Simulation summary

LAK on r2SCAN geometries predicts that an O atom (bonded to 2 In and 2 Zn; 3.65 Å from the defect) at interstitial H (charge +1; as a hydroxyl; nearest metals Zn at 2.5 Å, Zn at 2.5 Å, In at 2.6 Å, Zn at 2.9 Å and Zn at 2.9 Å) in amorphous In-Zn oxide (In:Zn = 1:1) (remark: such values missed their lab check; a learned potential made the glass; the sign means little, as η is near 1) has a ¹⁷O C_Q of -2.25 MHz.
HSE06 on r2SCAN geometries gives an O atom (neighbours Ga at 1.88 Å (which has 4 O), In at 2.05 Å (5 O), In at 2.14 Å (3 O); 2.66 Å from the defect) at an O vacancy with one H 2.3 Å away (charge -1; as H on metal; the missing O was bonded to 3 In; the metals nearest to the vacant site are In at 1.5 Å, In at 1.9 Å, In at 2.3 Å, In at 3.1 Å and In at 3.5 Å) in amorphous InGaZnO_x (In/Ga/Zn molar ratio 10/1/1) (remark: such values missed their lab check; a learned potential made the glass; it may ionize in a larger cell; metals trap two of the electrons, and in HSE06 such forms are almost never as stable as charge +1) a ¹⁷O C_Q of 6.39 MHz and a η_Q of 0.32.
HSE06 on r2SCAN geometries predicts that an O atom (bonded to 1 Ga and 2 Zn; 3.37 Å from the defect) at an O vacancy holding one H (charge +1; as H on metal; the missing O was bonded to 1 Ga and 3 Zn; nearest metals Ga at 1.9 Å, Zn at 2.0 Å, Zn at 2.5 Å, Zn at 2.6 Å and Zn at 3.5 Å) in a-GaZnO (Ga:Zn = 1:2) (remark: such values missed their lab check; a learned potential made the glass) has a ¹⁷O C_Q of 5.90 MHz.
LAK on r2SCAN geometries predicts that an O atom (neighbours Ga at 1.85 Å (which has 4 O), Ga at 1.87 Å (4 O), Ga at 1.91 Å (5 O); 2.41 Å from the defect) at an O vacancy (charge +2; the missing O was bonded to 1 In and 3 Ga; nearest metals Ga at 2.1 Å, Ga at 2.2 Å, Ga at 2.3 Å, In at 2.5 Å and Ga at 3.1 Å) in amorphous In-Ga-Zn oxide (In:Ga:Zn = 1:4:1) (remark: such values missed their lab check; a learned potential made the glass; includes a lasting rearrangement of the glass) has a ¹⁷O C_Q of 5.28 MHz and a η_Q of 0.20.
HSE06 on r2SCAN geometries gives an O atom (bonded to 3 In; 2.43 Å from the defect) at an O vacancy with one H 2.8 Å away (charge -1; as H on metal; the missing O was bonded to 3 In; the metals nearest to the vacant site are In at 1.9 Å, In at 2.0 Å, In at 2.5 Å, In at 3.1 Å and In at 3.2 Å) in amorphous InGaZnO_x (In/Ga/Zn molar ratio 4/2/3) (remark: such values missed their lab check; a learned potential made the glass; metals trap two of the electrons, and in HSE06 such forms are almost never as stable as charge +1) a ¹⁷O C_Q of 6.27 MHz.
DFT-r2SCAN predicts that an O atom (bonded to 4 Zn; 2.98 Å from the defect) (the higher in coupling of 2 such) at interstitial H (charge -1; as a hydroxyl; nearest metals Zn at 2.3 Å, Zn at 2.5 Å, Zn at 2.5 Å, Zn at 2.5 Å and In at 2.8 Å) in amorphous In-Zn oxide (In:Zn = 1:5) (remark: such values missed their lab check; a learned potential made the glass; it may ionize in a larger cell; metals trap two of the electrons, and in HSE06 such forms are almost never as stable as charge +1; includes a lasting rearrangement of the glass) has a ¹⁷O C_Q of 2.03 MHz and a η_Q of 0.89.
DFT-r2SCAN predicts that an O atom (bonded to 3 Ga; 3.81 Å from the defect) at an O vacancy holding one H (charge -1; as H on metal; the missing O was bonded to 3 Ga; nearest metals Ga at 1.6 Å, Ga at 2.1 Å, Ga at 2.2 Å, Zn at 3.2 Å and Ga at 3.6 Å) in a-GaZnO (Ga:Zn = 5:1) (remark: such values missed their lab check; a learned potential made the glass; metals trap two of the electrons) has a ¹⁷O C_Q of 5.85 MHz and a η_Q of 0.41.
HSE06 on r2SCAN geometries predicts that an O atom (bonded to 1 In, 1 Ga and 2 Zn at 1.89 to 2.18 Å) in amorphous InGaZnO_x (In/Ga/Zn molar ratio 2/1/3) (pristine, quenched model 4) (remark: such values missed their lab check; a learned potential made the glass) has a ¹⁷O C_Q of -2.85 MHz.
LAK on r2SCAN geometries predicts that an O atom (bonded to 2 In and 1 Ga; 2.69 Å from the defect) at an O vacancy (charge +2; the missing O was bonded to 1 In and 2 Ga; nearest metals Ga at 2.1 Å, In at 2.3 Å, Ga at 3.1 Å, Ga at 3.5 Å and In at 3.6 Å) in a-InGaO (In:Ga = 1:5) (remark: such values missed their lab check; a learned potential made the glass) has a ¹⁷O C_Q of -5.38 MHz.
DFT-r2SCAN predicts that an O atom (bonded to 2 Ga and 2 Zn; 2.76 Å from the defect) at interstitial H (charge -1; as H on metal; nearest metals Ga at 1.5 Å, Zn at 2.4 Å, Ga at 2.5 Å, Ga at 2.9 Å and Ga at 3.3 Å) in a-GaZnO (Ga:Zn = 2:1) (remark: such values missed their lab check; a learned potential made the glass; usually not the lowest form at this charge) has a ¹⁷O C_Q of 2.50 MHz and a η_Q of 0.82.
HSE06 on r2SCAN geometries predicts that an O atom (bonded to 3 In; 3.08 Å from the defect) at interstitial H (charge -1; as H on metal; nearest metals Ga at 1.7 Å, In at 1.9 Å, Ga at 3.0 Å, In at 3.2 Å and In at 3.4 Å) in a-InGaO (In:Ga = 2:1) (remark: such values missed their lab check; a learned potential made the glass; the structure isn't a minimum in HSE06; usually not the lowest form at this charge) has a ¹⁷O C_Q of 5.66 MHz.
DFT-r2SCAN predicts that an O atom (bonded to 2 Ga and 1 Zn; 3.72 Å from the defect) at an O vacancy (charge 0; the missing O was bonded to 1 In, 1 Ga and 2 Zn; nearest metals Ga at 1.7 Å, Zn at 2.0 Å, In at 2.4 Å, Zn at 2.5 Å and Ga at 3.2 Å) in amorphous In-Ga-Zn oxide (In:Ga:Zn = 3:2:1) (remark: such values missed their lab check; a learned potential made the glass) has a ¹⁷O C_Q of 5.43 MHz and a η_Q of 0.30.